Calculated properties

hexagonal gallium(III) nitride, B atom occupying a N lattice site (BN), q = +4, B relaxed into a vacancy–B_i-like complex, phonon–electron scattering omitted, n$_{def}$ = 1 × 10^20 cm^-3, directional avg. by r²SCAN + T-matrix and Boltzmann transport (remark: this method missed its lab check on dopants that give free carriers; the defect's scattering is probably a little low; rough, as a distortion around the defect is nearly unstable) → κ$_{lat}$ at 300 K with the defect modeled as a pure force-constant perturbation 52.1 W/(m·K)
zinc-blende gallium(III) arsenide (space group F$\bar{4}$3m), Pt atom occupying a Ga lattice site (PtGa), 1E20 defects/cc, defect charge -1, free-carrier scattering off by r²SCAN + T-matrix and Boltzmann transport (remark: this method missed its lab check on dopants that give free carriers; the defect's scattering is probably a little low; rough, as its electronic state depends on the k-points; sensitive to a small gap between the defect's levels) → κ$_{lat}$ at 300 K with the defect modeled as a pure force-constant perturbation 22.4 W/(m·K)
C (space group Fd-3m), interstitial H, neutral, 1 unpaired electron, 1e20 defects/cm³ by PBEsol (partly with r²SCAN force constants) + T-matrix and Boltzmann transport (remark: the same calculation in r2SCAN missed its lab check; leaves out scattering by the defect's spin or reorientation; from a small supercell, whose images affect the defect strongly) → lattice thermal conductivity κ$_L$ at 300 K with the defect modeled as a massless force-constant perturbation 1270 W/(m·K)
bixbyite In2O3 (space group Ia-3), Li on In's site, C2-symmetric In site, charge -2, no free-carrier scattering, 1e20 defects/cm³ by r²SCAN + T-matrix and Boltzmann transport (remark: this method missed its lab check on dopants that give free carriers; the change in the bonds probably reaches beyond the atoms calculated; rough, as an atom is too loosely held to be harmonic) → phonon thermal conductivity at 300 K with the defect's mass mismatch but unchanged force constants 12.8 W/(m·K)
wurtzite indium(III) nitride (space group P6$_3$mc), interstitial H atom (H$_{i}$), +1 charge state, 1 × 10²⁰ defects per cm³, excluding scattering by free carriers, isotropic average by HSE06 (partly with r²SCAN force constants) + T-matrix and Boltzmann transport (remark: the same calculation in r2SCAN missed its lab check on dopants that give free carriers; the defect's scattering is probably a little low; from a small supercell, whose images affect the defect strongly; rough, as an atom is too loosely held to be harmonic) → lattice thermal conductivity at 300 K with a boundary scattering length of 20 nm 10.5 W/(m·K), lattice thermal conductivity at 300 K with a boundary scattering length of 100 nm 23.1 W/(m·K), lattice thermal conductivity at 300 K with a boundary scattering length of 1000 nm 43.2 W/(m·K)
w-aluminum nitride, Pt atom occupying an Al lattice site (PtAl), defect conc. 1E20/cm³, zero charge, 3 unpaired e⁻, directional avg. by PBEsol (partly with r²SCAN force constants) + T-matrix and Boltzmann transport (remark: the same calculation in r2SCAN missed its lab check; leaves out scattering by the defect's spin or reorientation) → phonon thermal conductivity at 300 K with the defect's mass mismatch but unchanged force constants 111 W/(m·K), κ$_{lat}$ at 300 K with the defect modeled as a pure force-constant perturbation 161 W/(m·K)
rhombohedral indium gallium zinc oxide (ZnInGaO$_4$) (space group R3m), interstitial F atom (F$_{i}$), ordered cell, q = -1, no phonon-electron scattering, n$_{def}$ = 1e20 cm⁻³, isotropic average by HSE06 (partly with r²SCAN force constants) + T-matrix and Boltzmann transport (remark: the same calculation in r2SCAN missed its lab check on dopants that give free carriers; the defect's scattering is probably a little low; the real, disordered material conducts heat much less well) → lattice thermal conductivity κ$_L$ at 300 K with the defect modeled as a massless force-constant perturbation 22.2 W/(m·K)
beta-Ga2O3 (space group C2/m), interstitial Fe, charge +1, 3 unpaired electrons, no free-carrier scattering, 1e20 defects/cm³, averaged over directions by PBEsol (partly with r²SCAN force constants) + T-matrix and Boltzmann transport (remark: the same calculation in r2SCAN missed its lab check on dopants that give free carriers; the defect's scattering is probably a little low; leaves out scattering by the defect's spin or reorientation; rough, as an atom is too loosely held to be harmonic) → lattice thermal conductivity κ$_L$ at 300 K with the defect modeled as a massless force-constant perturbation 12.8 W/(m·K)
zinc-blende GaP (space group F-43m), interstitial F, charge -1, no free-carrier scattering, 1e20 defects/cm³ by PBEsol (partly with r²SCAN force constants) + T-matrix and Boltzmann transport (remark: the same calculation in r2SCAN missed its lab check on dopants that give free carriers; the defect's scattering is probably a little low) → lattice thermal conductivity κ$_L$ at 300 K with the defect modeled as a massless force-constant perturbation 48.7 W/(m·K)
cubic aluminum arsenide, Si atom occupying an Al lattice site (SiAl), 1E20 defects/cc, defect charge +1, free-carrier scattering off by r²SCAN + T-matrix and Boltzmann transport (remark: this method missed its lab check on dopants that give free carriers; the defect's scattering is probably a little low) → lattice thermal conductivity at 300 K with a boundary scattering length of 20 nm 8.53 W/(m·K), lattice thermal conductivity at 300 K with a boundary scattering length of 100 nm 22.5 W/(m·K), lattice thermal conductivity at 300 K with a boundary scattering length of 1000 nm 51.0 W/(m·K)
3C-silicon carbide, Y atom occupying a Si lattice site (YSi), 1E20 defects/cc, defect charge -1, free-carrier scattering off by PBEsol (partly with r²SCAN force constants) + T-matrix and Boltzmann transport (remark: the same calculation in r2SCAN missed its lab check on dopants that give free carriers; may not be converged in the phonon mesh; from a small supercell, whose images affect the defect strongly) → phonon thermal conductivity at 300 K with the defect's mass mismatch but unchanged force constants 222 W/(m·K)
diamond-cubic germanium, O substitutional (OGe), q = -2, O relaxed into a vacancy–O_i-like complex, phonon–electron scattering omitted, n$_{def}$ = 1 × 10^20 cm^-3 by PBEsol (partly with r²SCAN force constants) + T-matrix and Boltzmann transport (remark: the same calculation in r2SCAN missed its lab check on dopants that give free carriers; rough, as its electronic state depends on the k-points; the host's gap nearly or wholly closes in this functional; rough, as it relaxed to another structure than r2SCAN's; that move may be an artifact of one k-point; rough, as its distortion may be an artifact of one k-point) → lattice thermal conductivity at 300 K with a boundary scattering length of 20 nm 4.74 W/(m·K), lattice thermal conductivity at 300 K with a boundary scattering length of 100 nm 7.37 W/(m·K), lattice thermal conductivity at 300 K with a boundary scattering length of 1000 nm 9.94 W/(m·K)